Simulation summary

We ran GGA-PBEsol on Cr2GdSi2 (I4/mmm) and found that its formation enthalpy is -0.44 eV/atom.

When Fe4Ta4Ti7Hf (C2/m) is calculated with GGA-PBEsol (remark: doubtful: it relaxed to a cell whose proportions differ from the given one's by over 8%), the volume per atom is 15.1 Å^3/atom.

When Zn2Hg3Te5 (C2) is calculated with HISS, the theoretical band gap is 1.03 eV.

We ran DFT-LDA on a sheet of TlCuS (P4/nmm) (1 layer) and found that its formation enthalpy is -0.25 eV/atom.

When the (100) surface of LaYO2Te (I4mm) (6.0 Å film) is calculated with HSE (remark: doubtful), the work function φ is 3.31 eV.

When the (001) surface plane of HgTl2SiTe4 (I-42m) (t_film = 17.5 Å) is calculated with HISS, the work function φ is 5.46 eV.

When HfTaSi (P4/nmm) is calculated with PET-MAD-S 1.6 (machine-learned potential), the volume per atom is 17.6 Å^3/atom.

When the (010) surface plane of Ir2Ba2BGe2 (C2/m) (t_film = 4.3 Å) is calculated with r²SCAN, the work function φ is 3.60 eV.

When Te substituting for Se (site 1 of 2) in a sheet of In2SSe2 (1 in 8) is calculated with DFT-LDA, the theoretical largest energy gap near the Fermi level is 1.056 eV and the theoretical HOMO-LUMO energy gap ΔEHL is 1.056 eV.

We ran r²SCAN+D3(BJ) on a 2D sheet of ScSbS3 (P21/m) (1-layer slab) and found that its cleavage energy Ecl is 0.30 J m-2.

When the point defect Fe_Co (site 1 of 2) in NiCo3Si8 (P4/mmm) (1 of 12 replaced) is calculated with GGA-PBEsol, the substitutional energy is 0.51 eV.

When a sheet of PbI2 (P3m1) (2 layers) is calculated with rVV10, the cleavage energy Ecl is 0.26 J m-2.

We ran HSE on Na3Cs5Te8 (Cm) (remark: doubtful: the cells may differ in a second way, such as a distortion that only some of them made, so their differences needn't come from the stated change) and found that its theoretical band gap is 1.57 eV.

We ran r²SCAN on the (11-20) surface plane of Ga3B2P3Sb2 (R3m) (t_film = 3.8 Å) and found that its surface energy γ is 0.39 J m-2.

We ran HSE on ZnMg3C4N8 (C2) and found that its CBM effective mass is 0.74 mₑ.

We ran r²SCAN on the (001) surface plane of Zr2Ge (P4/nmm) (t_film = 7.7 Å) and found that its surface energy γ is 1.80 J m-2.

We ran HISS on the (11-20) surface of K2SiH6 (P-3m1) (10.6 Å film) and found that its E_vac − E_VBM is 4.75 eV.

When A15 V3Pd (Pm-3n) is calculated with PBEsol+DMFT, the maximum long-time d-shell magnetic moment in the paramagnetic phase is 0.412 μB, the largest instantaneous d-electron local moment is 1.968 μB and the QP mass enhancement is 1.433.

We ran r²SCAN on wilkmanite (trinickel tetraselenide) (C2/m) and found that its shortest interatomic distance is 2.381 Å.

When B substituting for Zn (site 2 of 4) in Zn4S3Se (Pmc21) (1 in 16) is calculated with GGA-PBEsol (remark: doubtful: the moment doesn't fit the electron count, so bands are partly filled on this k-mesh), the total spin moment ms of the cell is 0.630 μB and the largest local magnetic moment (spin contribution) is 0.098 μB.

We ran r²SCAN on Ba6Mo3WO18 (R3) and found that its directionally averaged hole effective mass (harmonic mean) is 5.292 mₑ and its E_mix (ref. Ba3W2O9 and Ba3Mo2O9, both R-3c) is -0.597 meV per atom.

We ran GGA-PBEsol on the point defect As_P in ScPSe (P4/nmm) (25% As-doped) and found that its volume change per atom is 2.044 %.

When the (100) surface plane of SnPtS (Pca21) (t_film = 12.2 Å) is calculated with r²SCAN, the electron affinity χ is 4.72 eV.

When In3Pt5 (Pbam) is calculated with PET-OMat-S (machine-learned potential), the volume per atom is 17.4 Å^3/atom.

We ran TM on the point defect Hg_In in FeInB2O6 (R-3) (1 of 7 replaced) (remark: not the ground state; doubtful: it includes the strain energy of another functional's geometry) and found that its substitutional energy is 2.98 eV.

We ran r²SCAN-L on Ru substituting for Fe (site 1 of 2) in Fe3Co7 (P-6m2) (11.1% Ru) and found that its density of electronic states g(E) within roughly 0.4 eV on either side of the Fermi level is 1.049 states/eV per atom, its degree of spin polarisation around EF is -61.26 %, its total spin moment ms of the cell is 55.92 μB and its largest local magnetic moment (spin contribution) is 2.614 μB.

When the point defect Be_Ga (site 2 of 2) in Ga4CaO7 (C2/c) (1 of 8 replaced) is calculated with HSE (remark: doubtful: a hybrid seldom loses a moment, so this one has probably kept a false state from its start), the theoretical largest energy gap near the Fermi level is 3.909 eV, the theoretical HOMO-LUMO energy gap ΔEHL is 0.000 eV, the total spin moment ms of the cell is 0.000 μB and the largest local magnetic moment (spin contribution) is 0.267 μB.

When Ag3K2RbC6 (C2/m) is calculated with GGA-PBEsol, the compression modulus is 32 GPa.

When Ti2ZrN4 (Cmcm) is calculated with r²SCAN+D3(BJ), the volume per atom is 10.3 Å^3/atom.

We ran r²SCAN on the (010) surface of Ag2V2TiS6 (C2/m) (9.9 Å film) and found that its average distance from each atom to its closest neighbor is 2.320 Å, its z_max − z_min of the slab's atomic positions is 8.770 Å and its shortest interatomic distance is 2.233 Å.

We ran GGA-PBEsol on Pt2La2Si3Ge (Amm2) and found that its density of electronic states g(E) within roughly 0.4 eV on either side of the Fermi level is 0.358 states/eV per atom, its Voigt–Reuss–Hill shear modulus is 60.67 GPa, its E_Hill is 156.3 GPa, its highest Γ-point phonon frequency of the simulation cell is 344.6 cm-1, its E_mix (ref. LaPtGe2 and LaPtSi2, both Cmcm) is -22.61 meV per atom and its Voigt-Reuss-Hill Poisson ratio ν_VRH is 0.288.

When the neutral point defect Cu_Se (next to 1 Cu and 3 Ti) in InTi4CuSe8 (I-4m2) (28-atom supercell, referenced to the pure elements) is calculated with r²SCAN, the formation energy E_f is 3.90 eV.